Relaxed structures from a DFT study of the reaction O-H* + O-Ta(NMe2)4* → (O)2Ta(NMe2)3* + HNMe2 (later ligand exchange; following O-H* + Ta(NMe2)5 → O-Ta(NMe2)4* + HNMe2; the grafted Ta is bonded to two O of the surface) on hydroxylated monoclinic ZrO2(001), with 7.5 bridging OH per nm²

They can include metastable forms, forms that only their symmetry keeps from distorting, and reference structures, such as a clean host or a free molecule. Many lattices were held, and may come from another functional. Learned potentials proposed many of the starting structures, and made any amorphous part.

A slab (6 C, 32 H, 3 N, 72 O, 1 Ta and 32 Zr atoms), relaxed in r2SCAN+rVV10 with the first 36 atoms held:
146
Lattice="10.2553 0 0 0 10.4642 0 0 0 30" pbc="T T F"
H 3.344 1.965 6.001
H 8.471 1.965 6.001
H 3.344 7.197 6
H 8.47 7.197 6.002
O 3.894 1.322 6.456
O 9.021 1.323 6.457
O 3.894 6.554 6.456
O 9.021 6.554 6.456
H 0.603 0.282 6.557
H 5.73 0.278 6.562
H 0.602 5.511 6.561
H 5.73 5.51 6.561
O 4.349 3.903 6.783
O 9.478 3.904 6.783
O 4.349 9.136 6.783
O 9.477 9.136 6.783
O 1.222 0.825 7.076
O 6.349 0.824 7.078
O 1.222 6.057 7.077
O 6.349 6.056 7.077
Zr 3.026 5.014 7.702
Zr 8.153 5.014 7.702
Zr 3.026 10.246 7.702
Zr 8.154 10.246 7.702
Zr 5.121 2.435 7.93
Zr 10.249 2.435 7.93
Zr 5.122 7.667 7.93
Zr 10.249 7.667 7.93
O 1.74 3.493 8.247
O 6.868 3.492 8.246
O 1.74 8.725 8.247
O 6.868 8.724 8.246
O 3.649 1.244 9.036
O 8.777 1.244 9.037
O 3.649 6.476 9.036
O 8.777 6.476 9.036
O 4.082 3.928 9.335
O 9.201 3.925 9.337
O 4.066 9.155 9.34
O 9.203 9.162 9.323
O 5.985 6.874 9.839
O 0.861 1.653 9.873
O 5.977 1.651 9.851
O 0.844 6.895 9.872
Zr 2.512 2.81 10.249
Zr 7.621 2.801 10.238
Zr 2.507 8.019 10.247
Zr 7.617 8.034 10.211
Zr 4.743 0.22 10.678
Zr 9.905 0.219 10.668
Zr 4.78 5.447 10.69
Zr 9.896 5.439 10.682
O 1.354 4.338 10.946
O 6.473 4.306 10.997
O 1.31 9.488 11.023
O 6.442 9.525 10.965
O 3.169 1.323 11.646
O 8.335 1.34 11.607
O 3.205 6.566 11.643
O 8.306 6.575 11.633
O 3.683 3.872 11.903
O 8.803 3.886 11.916
O 3.656 9.1 11.938
O 8.778 9.096 11.857
O 5.535 0.913 12.545
O 0.347 0.805 12.633
O 0.362 6.093 12.637
O 5.555 6.152 12.596
Zr 7.228 10.247 12.837
Zr 2.119 4.992 12.884
Zr 7.255 4.99 12.913
Zr 2.069 10.161 12.925
Zr 9.425 7.683 13.207
Zr 4.344 2.407 13.299
Zr 9.513 2.445 13.298
Zr 4.332 7.64 13.341
O 1.007 3.417 13.529
O 6.053 3.505 13.625
O 0.884 8.603 13.726
O 6.035 8.776 13.66
O 2.769 1.253 14.233
O 7.937 1.283 14.18
O 2.791 6.477 14.244
O 8.053 6.532 14.329
O 8.391 9.21 14.414
O 3.274 3.95 14.493
O 8.383 3.983 14.511
O 3.212 9.186 14.531
O 5.114 1.715 15.257
O 10.199 1.894 15.317
O 5.142 7.002 15.317
Zr 6.889 2.683 15.534
Zr 6.876 8.072 15.541
Zr 1.787 2.755 15.564
Zr 9.085 0.201 15.779
Zr 1.651 8.16 15.789
Zr 3.819 0.22 15.877
Zr 3.828 5.476 15.856
O 0.656 4.565 16.026
Zr 8.955 5.364 16.064
O 10.111 7.119 16.223
O 0.587 9.783 16.19
O 5.658 4.379 16.341
O 5.702 9.689 16.391
H 1.203 5.168 16.565
O 7.625 1.218 16.744
H 6.359 10.347 16.731
O 2.634 1.437 16.822
O 2.613 6.639 16.845
H 6.236 4.895 16.926
O 7.558 6.638 16.935
O 8.206 9.071 16.949
O 8.063 3.734 17.019
O 2.927 3.959 17.087
O 3.041 9.172 17.166
H 3.617 8.447 17.439
H 3.452 3.256 17.485
H 8.381 3.111 17.678
Ta 9.071 7.758 18.041
H 1.3 5.689 18.346
H 6.047 8.024 18.392
N 9.427 5.669 18.457
H 0.88 0.073 18.656
H 0.591 4.14 18.812
H 9.38 10.256 18.827
C 0.492 5.231 18.916
H 7.426 5.28 19.04
N 0.362 8.519 19.008
C 0.116 9.96 19.192
H 2.009 7.233 19.29
C 8.444 5.088 19.375
C 6.355 8.03 19.437
H 8.583 4 19.466
H 2.341 8.947 19.526
N 7.8 8.019 19.568
C 1.598 8.159 19.681
H 5.903 7.157 19.936
H 5.93 8.932 19.904
H 0.642 5.473 19.979
H 0.143 10.203 20.263
H 8.565 5.503 20.385
H 1.429 8.053 20.764
C 8.166 8.151 20.965
H 9.247 8.08 21.095
H 7.826 9.116 21.371
H 7.696 7.363 21.574

A slab (6 C, 32 H, 3 N, 72 O, 1 Ta and 32 Zr atoms), relaxed in r2SCAN+rVV10 with the first 36 atoms held:
146
Lattice="10.2553 0 0 0 10.4642 0 0 0 30" pbc="T T F"
H 3.344 1.965 6.001
H 8.471 1.965 6.001
H 3.344 7.197 6
H 8.47 7.197 6.002
O 3.894 1.322 6.456
O 9.021 1.323 6.457
O 3.894 6.554 6.456
O 9.021 6.554 6.456
H 0.603 0.282 6.557
H 5.73 0.278 6.562
H 0.602 5.511 6.561
H 5.73 5.51 6.561
O 4.349 3.903 6.783
O 9.478 3.904 6.783
O 4.349 9.136 6.783
O 9.477 9.136 6.783
O 1.222 0.825 7.076
O 6.349 0.824 7.078
O 1.222 6.057 7.077
O 6.349 6.056 7.077
Zr 3.026 5.014 7.702
Zr 8.153 5.014 7.702
Zr 3.026 10.246 7.702
Zr 8.154 10.246 7.702
Zr 5.121 2.435 7.93
Zr 10.249 2.435 7.93
Zr 5.122 7.667 7.93
Zr 10.249 7.667 7.93
O 1.74 3.493 8.247
O 6.868 3.492 8.246
O 1.74 8.725 8.247
O 6.868 8.724 8.246
O 3.649 1.244 9.036
O 8.777 1.244 9.037
O 3.649 6.476 9.036
O 8.777 6.476 9.036
O 4.073 3.921 9.335
O 9.196 3.927 9.345
O 4.071 9.157 9.335
O 9.199 9.155 9.341
O 0.864 1.638 9.843
O 5.989 1.642 9.841
O 0.858 6.873 9.849
O 5.993 6.872 9.838
Zr 2.503 2.798 10.241
Zr 7.626 2.8 10.244
Zr 2.499 8.031 10.237
Zr 7.628 8.032 10.244
Zr 4.763 0.222 10.67
Zr 9.898 0.221 10.676
Zr 4.776 5.447 10.67
Zr 9.884 5.459 10.683
O 1.315 4.289 10.986
O 6.456 4.283 10.998
O 1.315 9.51 11
O 6.457 9.528 10.982
O 3.195 1.333 11.626
O 8.324 1.336 11.635
O 3.196 6.564 11.623
O 8.313 6.574 11.646
O 3.669 3.875 11.917
O 8.795 3.881 11.944
O 3.658 9.109 11.913
O 8.796 9.106 11.937
O 5.548 6.156 12.544
O 0.411 0.923 12.563
O 5.548 0.935 12.553
O 0.393 6.157 12.585
Zr 2.087 4.979 12.87
Zr 7.244 5.002 12.903
Zr 2.102 10.223 12.885
Zr 7.241 10.245 12.866
Zr 4.37 2.422 13.311
Zr 9.492 2.421 13.323
Zr 4.326 7.621 13.28
Zr 9.462 7.651 13.344
O 5.992 8.793 13.632
O 0.905 3.526 13.669
O 6.041 3.56 13.693
O 0.865 8.792 13.711
O 2.812 1.28 14.218
O 7.905 1.303 14.241
O 2.743 6.513 14.205
O 7.92 6.501 14.281
O 3.229 3.959 14.494
O 3.221 9.187 14.504
O 8.312 9.229 14.524
O 8.395 3.99 14.571
O 5.091 6.926 15.23
O 10.249 1.729 15.3
O 5.12 1.771 15.317
O 10.195 7.023 15.392
Zr 1.761 2.732 15.603
Zr 6.872 2.788 15.623
Zr 1.732 8.041 15.622
Zr 6.693 8.186 15.564
Zr 3.808 5.436 15.824
Zr 3.904 0.169 15.868
Zr 8.956 0.229 15.879
Zr 8.94 5.494 15.925
O 0.493 4.402 16.367
O 5.616 4.405 16.42
O 5.561 9.554 16.351
O 0.546 9.7 16.438
O 2.516 1.298 16.79
O 7.759 1.44 16.829
O 2.52 6.565 16.763
H 1.187 10.32 16.848
H 1.101 4.964 16.882
H 6.216 4.998 16.903
O 7.476 6.648 16.901
O 2.935 3.9 17.093
O 2.949 9.118 17.121
O 8.169 9.116 17.141
O 8.03 4 17.158
H 3.566 8.445 17.43
H 3.487 3.233 17.513
H 8.572 3.294 17.529
Ta 8.133 7.797 18.471
H 4.758 6.478 18.581
H 0.903 7.856 18.572
H 8.701 0.489 18.743
H 1.454 6.195 18.797
N 9.602 6.435 18.802
H 6.197 5.473 18.896
C 0.693 6.922 19.1
H 9.997 4.4 19.221
C 5.607 6.312 19.27
H 8.305 4.874 19.41
N 6.416 7.508 19.428
H 4.778 8.852 19.419
C 9.333 5.211 19.554
C 9.079 0.097 19.688
H 10.16 0.294 19.764
N 8.788 9.148 19.806
C 5.644 8.58 20.04
H 5.176 6.014 20.236
H 0.801 7.109 20.178
H 6.26 9.471 20.164
H 8.588 0.664 20.494
H 9.512 5.367 20.629
H 5.265 8.266 21.023
C 8.988 8.694 21.173
H 8.822 7.615 21.262
H 10.006 8.913 21.524
H 8.287 9.196 21.857

A slab (6 C, 32 H, 3 N, 72 O, 1 Ta and 32 Zr atoms), relaxed in r2SCAN+rVV10 with the first 36 atoms held:
146
Lattice="10.2553 0 0 0 10.4642 0 0 0 30" pbc="T T F"
H 3.344 1.965 6.001
H 8.471 1.965 6.001
H 3.344 7.197 6
H 8.47 7.197 6.002
O 3.894 1.322 6.456
O 9.021 1.323 6.457
O 3.894 6.554 6.456
O 9.021 6.554 6.456
H 0.603 0.282 6.557
H 5.73 0.278 6.562
H 0.602 5.511 6.561
H 5.73 5.51 6.561
O 4.349 3.903 6.783
O 9.478 3.904 6.783
O 4.349 9.136 6.783
O 9.477 9.136 6.783
O 1.222 0.825 7.076
O 6.349 0.824 7.078
O 1.222 6.057 7.077
O 6.349 6.056 7.077
Zr 3.026 5.014 7.702
Zr 8.153 5.014 7.702
Zr 3.026 10.246 7.702
Zr 8.154 10.246 7.702
Zr 5.121 2.435 7.93
Zr 10.249 2.435 7.93
Zr 5.122 7.667 7.93
Zr 10.249 7.667 7.93
O 1.74 3.493 8.247
O 6.868 3.492 8.246
O 1.74 8.725 8.247
O 6.868 8.724 8.246
O 3.649 1.244 9.036
O 8.777 1.244 9.037
O 3.649 6.476 9.036
O 8.777 6.476 9.036
O 4.072 3.921 9.336
O 9.195 3.926 9.346
O 4.072 9.157 9.335
O 9.2 9.156 9.338
O 0.863 1.641 9.845
O 5.989 1.643 9.841
O 5.993 6.87 9.838
O 0.857 6.874 9.851
Zr 2.502 2.798 10.243
Zr 7.626 2.799 10.245
Zr 2.498 8.033 10.237
Zr 7.628 8.033 10.241
Zr 4.762 0.223 10.67
Zr 9.897 0.22 10.676
Zr 4.773 5.448 10.669
Zr 9.884 5.457 10.682
O 1.314 4.287 10.988
O 6.451 4.275 11.003
O 1.317 9.515 10.996
O 6.457 9.532 10.976
O 3.193 1.333 11.627
O 8.322 1.336 11.639
O 3.193 6.563 11.623
O 8.313 6.573 11.641
O 3.667 3.874 11.922
O 8.792 3.878 11.949
O 3.657 9.109 11.911
O 8.797 9.107 11.924
O 5.547 6.157 12.538
O 0.405 0.918 12.57
O 5.546 0.94 12.556
O 0.392 6.152 12.582
Zr 2.082 4.975 12.874
Zr 7.238 4.997 12.901
Zr 2.105 10.228 12.884
Zr 7.241 10.249 12.859
Zr 4.37 2.424 13.317
Zr 9.485 2.416 13.334
Zr 4.322 7.618 13.276
Zr 9.466 7.655 13.33
O 5.99 8.791 13.616
O 0.903 3.517 13.673
O 6.029 3.571 13.716
O 0.876 8.783 13.695
O 2.813 1.283 14.22
O 2.74 6.512 14.207
O 7.893 1.306 14.254
O 7.913 6.508 14.264
O 3.224 3.961 14.502
O 3.223 9.189 14.501
O 8.316 9.239 14.497
O 8.383 3.994 14.575
O 5.087 6.915 15.219
O 10.232 1.733 15.318
O 5.119 1.771 15.334
O 10.19 7.028 15.368
Zr 6.71 8.173 15.534
Zr 1.75 2.733 15.61
Zr 6.869 2.79 15.648
Zr 1.728 8.031 15.607
Zr 3.81 5.428 15.831
Zr 3.91 0.159 15.869
Zr 8.934 0.217 15.892
Zr 8.923 5.509 15.91
O 5.563 9.532 16.346
O 0.494 4.433 16.36
O 0.544 9.712 16.417
O 5.622 4.404 16.465
O 2.5 1.28 16.783
H 1.117 5.04 16.807
O 2.487 6.536 16.76
H 1.196 10.361 16.769
O 7.744 1.428 16.851
O 7.455 6.644 16.876
H 6.223 4.993 16.955
O 2.941 3.882 17.096
O 8.174 9.029 17.085
O 2.935 9.108 17.112
O 8.069 4.009 17.177
H 3.507 3.213 17.495
H 8.637 3.305 17.513
H 3.544 8.45 17.461
H 5.054 7.198 17.836
Ta 8.042 7.792 18.518
H 0.86 8.261 18.494
N 9.7 6.72 18.821
H 4.814 5.773 18.881
H 1.551 6.689 18.864
C 5.104 6.836 18.867
H 9.959 9.931 18.958
C 0.724 7.365 19.104
H 8.738 0.724 19.223
H 0.099 4.752 19.19
H 8.613 4.994 19.387
N 6.436 7.03 19.389
C 9.59 5.456 19.549
H 4.352 7.388 19.452
C 9.188 10.279 19.651
N 8.165 9.263 19.878
H 0.782 7.653 20.165
H 6.736 0.251 20.407
H 9.69 0.082 20.591
H 9.749 5.606 20.628
H 6.471 5.41 20.747
C 6.597 6.502 20.734
C 7.164 9.777 20.791
H 6.351 9.064 20.918
H 7.59 6.738 21.13
H 5.858 6.936 21.424
H 7.602 9.994 21.777
